[the study of a defect in HSE06 (with r²SCAN's lattice and size correction)] barium indium tantalate [Fm3̄m, no. 225], K_{Ba} defect: depth of the defect donor level from the conduction band edge (HSE06 hybrid functional) = 5.45 eV, EA − E_VBM of the defect (HSE06) = 0.46 eV, deepest defect level from the nearest band edge (HSE06) = 0.46 eV
[the study of a defect in HSE06 (on r²SCAN+rVV10's structures)] Al₃N₄H₃ [P2₁, no. 4], V_{N} defect: depth of the defect donor level from the conduction band edge (HSE06 hybrid functional) = 1.42 eV, EA − E_VBM of the defect (HSE06) = 3.48 eV, energy distance from the anion vacancy's deepest charge transition level to the closer band edge with the HSE06 hybrid functional = 1.42 eV
[the study of a defect in HSE06 (with r²SCAN+rVV10's lattice and size correction)] ordered W₀.₇₅Mo₀.₂₅S₂ [P6̄m2, no. 187], Hᵢ defect: depth of the defect donor level from the conduction band edge (HSE06 hybrid functional) = 0.43 eV, EA − E_VBM of the defect (HSE06) = 1.16 eV, deepest defect level from the nearest band edge (HSE06) = 0.43 eV, formation energy of interstitial H⁺ at the valence band maximum (HSE06, relative to H₂ gas) = 1.51 eV
[the study of a defect in HSE06 (with r²SCAN+rVV10's lattice and size correction)] Be₃Ge₂SiAs₆ [Fdd2, no. 43], Hᵢ defect: depth of the defect donor level from the conduction band edge (HSE06 hybrid functional) = 0.64 eV, EA − E_VBM of the defect (HSE06) = 0.78 eV, deepest defect level from the nearest band edge (HSE06) = 0.64 eV, formation energy of interstitial H⁺ at the valence band maximum (HSE06, relative to H₂ gas) = 1.44 eV
[the study of a defect in HSE06 (with r²SCAN's lattice and size correction)] ordered Mg₀.₈Zn₀.₂O [I4/m, no. 87], N_{O} defect: depth of the defect donor level from the conduction band edge (HSE06 hybrid functional) = 4.34 eV, EA − E_VBM of the defect (HSE06) = 1.73 eV, deepest defect level from the nearest band edge (HSE06) = 1.73 eV
[the study of a defect in HSE06 (with r²SCAN's lattice and size correction)] GaLa₂N₃ [C2/c, no. 15], Cu_{La} defect: depth of the defect donor level from the conduction band edge (HSE06 hybrid functional) = 1.76 eV, EA − E_VBM of the defect (HSE06) = 0.87 eV, deepest defect level from the nearest band edge (HSE06) = 0.87 eV
[the study of a defect in HSE06 (on r²SCAN's structures)] Ir₂La₂BaH₁₂Te [C2/m, no. 12], Ca_{La} defect: depth of the defect donor level from the conduction band edge (HSE06 hybrid functional) = 2.28 eV, EA − E_VBM of the defect (HSE06) = 0.10 eV, deepest defect level from the nearest band edge (HSE06) = 0.10 eV
[the study of a defect in HSE06 (with r²SCAN's lattice and size correction)] NbK₂SbO₆ [Fm3̄m, no. 225], V_{O} defect: depth of the defect donor level from the conduction band edge (HSE06 hybrid functional) = 1.82 eV, EA − E_VBM of the defect (HSE06) = 3.61 eV, energy distance from the anion vacancy's deepest charge transition level to the closer band edge with the HSE06 hybrid functional = 1.82 eV
[the study of a defect in HSE06 (with r²SCAN+rVV10's lattice and size correction)] Al₇As₃S₆ [F222, no. 22], Be_{Al} defect: depth of the defect donor level from the conduction band edge (HSE06 hybrid functional) = 2.06 eV, EA − E_VBM of the defect (HSE06) = 0.56 eV, deepest defect level from the nearest band edge (HSE06) = 0.56 eV
[the study of a defect in HSE06 (on r²SCAN's structures)] ilmenite cadmium titanate, V_{O} defect: depth of the defect donor level from the conduction band edge (HSE06 hybrid functional) = 1.54 eV, energy distance from the anion vacancy's deepest charge transition level to the closer band edge with the HSE06 hybrid functional = 1.54 eV
[the study of a defect in HSE06 (with r²SCAN+rVV10's lattice and size correction)] ordered Mg₀.₅Hg₀.₅Te [I4̄2d, no. 122], Hᵢ defect: depth of the defect donor level from the conduction band edge (HSE06 hybrid functional) = 0.41 eV, EA − E_VBM of the defect (HSE06) = 1.23 eV, deepest defect level from the nearest band edge (HSE06) = 0.41 eV, formation energy of interstitial H⁺ at the valence band maximum (HSE06, relative to H₂ gas) = 0.79 eV
[the study of a defect in HSE06 (with r²SCAN's lattice and size correction)] Be₃ZnTe₄ [Pmn2₁, no. 31], Hᵢ defect: depth of the defect donor level from the conduction band edge (HSE06 hybrid functional) = 1.84 eV, EA − E_VBM of the defect (HSE06) = 0.73 eV, deepest defect level from the nearest band edge (HSE06) = 0.73 eV, formation energy of interstitial H⁺ at the valence band maximum (HSE06, relative to H₂ gas) = 1.45 eV
[the study of a defect in HSE06 (with r²SCAN+rVV10's lattice and size correction)] Ag2HgSiS4 [I-4], S vacancy: depth of the defect donor level from the conduction band edge (HSE06 hybrid functional) = 1.49 eV, EA − E_VBM of the defect (HSE06) = 1.81 eV, energy distance from the anion vacancy's deepest charge transition level to the closer band edge with the HSE06 hybrid functional = 0.50 eV
[the study of a defect in HSE06 (with r²SCAN's lattice and size correction)] B3As2P [Cmc21], interstitial H: depth of the defect donor level from the conduction band edge (HSE06 hybrid functional) = 1.26 eV, EA − E_VBM of the defect (HSE06) = 0.70 eV, deepest defect level from the nearest band edge (HSE06) = 0.70 eV, formation energy of interstitial H⁺ at the valence band maximum (HSE06, relative to H₂ gas) = 2.58 eV
[the study of a defect in HSE06 (with r²SCAN's lattice and size correction)] LiCd2GaO4 [Pc], O vacancy: depth of the defect donor level from the conduction band edge (HSE06 hybrid functional) = 0.86 eV, energy distance from the anion vacancy's deepest charge transition level to the closer band edge with the HSE06 hybrid functional = 0.86 eV
[the study of a defect in HSE06 (with r²SCAN's lattice and size correction)] Be₁₃C₅N₂ [C2, no. 5], Hᵢ defect: depth of the defect donor level from the conduction band edge (HSE06 hybrid functional) = 1.52 eV, EA − E_VBM of the defect (HSE06) = 0.73 eV, deepest defect level from the nearest band edge (HSE06) = 0.73 eV, formation energy of interstitial H⁺ at the valence band maximum (HSE06, relative to H₂ gas) = 1.24 eV